DFT results

tetragonal ZrOS [P4/nmm], +1% uniaxial strain along [110]; DFT-PBEsol; direction-averaged hole mass m_h (harmonic mean): 0.454 m_0; energy relative to the unstrained structure: 1.008 meV per atom; uniaxial stress (tension positive): 2.563 GPa
PtNi4Ti5 [P4/mmm], on the lattice of PtNi4Al5; DFT-PBE; N(E) within ~0.2 eV of E_F: 1.278 states/eV per atom
ordered Li3OCl0.5Br0.5 [P4/mmm]; DFT-PBEsol (remark: doubtful); direction-averaged hole mass m_h (harmonic mean): 1.103 m_0
InGaN2 [P3m1]; PET-MAD-S 1.6 (machine-learned potential) (remark: without LO-TO splitting); maximum zone-center phonon frequency (no LO-TO splitting): 659 cm^-1
PtNi3SiGe3 [Pm], +4.5% shear strain between [100] and [010]; DFT-PBE; N(E) within ~0.2 eV of E_F: 0.355 states/eV per atom; energy relative to the unstrained structure: 8.363 meV per atom; tangential stress: 4.192 GPa
ordered PbS0.5Se0.5 [R-3m]; DFT (LDA); cell volume per atom: 25.8 A^3/atom
Ca2SnSb [Amm2]; DFT (LDA); cell volume per atom: 27.9 A^3/atom
ordered InTe0.25Se0.25S0.5 [P3m1]; DFT-HSE06; calculated lowest direct band-gap energy E_dir: 0.789 eV
Ba2Hf7Se16 [R-3]; DFT-PBEsol; CBM effective mass: 0.94 m_0
AlB2-type HfB2; PW91; lowest ω_opt(Γ) (< 0 if imaginary): 440.2 cm^-1
ZrNbB4 [P6/mmm], on the lattice of TiNbB4; PET-OMAD-S (machine-learned potential); elastic modulus C44: 322.8 GPa; Poisson's ratio (Hill): 0.192; longitudinal acoustic velocity (polycrystalline average): 9.737 km s⁻¹; isotropic aggregate V_S: 6.014 km s⁻¹; Debye temperature derived from elastic moduli: 959.2 K
rutile WO2 [P4_2/mnm]; PW91 (remark: doubtful: it includes the strain energy of another functional's geometry); formation energy per atom: -1.96 eV atom⁻¹ [experimental value: WO2 (P21/c): formation enthalpy = -587 kJ/mol]